PtIn8O8 [Fm-3m] was studied in r2SCAN meta-GGA, where its static permittivity equals 14.
Within r2SCAN and r2SCAN+rVV10, Ba3AlP3 [Cmce] is found to have a static permittivity of 20.
Within r2SCAN meta-GGA, AgGaSeS [I212121, No. 24] is found to have a static permittivity of 10.
Experimentally, ZrV2O7 (Pa-3) has a static permittivity of 15.8 (ceramic, 298 K, above 10 MHz, excluding ionic relaxation and grain-boundary polarisation). cubic ZrV2O7 [Pa-3, No. 205] was studied in r2SCAN meta-GGA, where its static permittivity equals 17.
Ba2(O2)F2 [C2/m, No. 12] was studied in r2SCAN meta-GGA, where its static permittivity equals 9.
Within r2SCAN meta-GGA, TlScS2 [P63/mmc, No. 194] is found to have a static permittivity of 28.
KGaCr2O8 [C2/m] was studied in r2SCAN meta-GGA, where its static permittivity equals 8.
Within r2SCAN and r2SCAN+rVV10, LaSbS3 [P21/c, No. 14] is found to have a static permittivity of 17.
Within r2SCAN+U and HSE06, VP2O7 [Fdd2, No. 43] is found to have a static permittivity of 5.
Within r2SCAN meta-GGA, CaLa2TiO6 [P21/c, No. 14] is found to have a static permittivity of 34.
Within PBEsol+U, CuSbTeO6 [P-31c] is found to have a static permittivity of 16.
BaTeS2 [Imm2, No. 44] was studied in r2SCAN and r2SCAN+rVV10, where its static permittivity equals 9.
Ruddlesden–Popper Ba3Zr2O7 was studied in r2SCAN meta-GGA, where its static permittivity equals 38.
Within r2SCAN+U and HSE06, Sm2Co(SO4)2(TeO3)2 [P-1] is found to have a static permittivity of 8.
Within r2SCAN meta-GGA, Mg2SeS [P3m1, No. 156] is found to have a static permittivity of 7.
NaCu(IO3)3 [P-1, No. 2] was studied in r2SCAN and HSE06, where its static permittivity equals 9.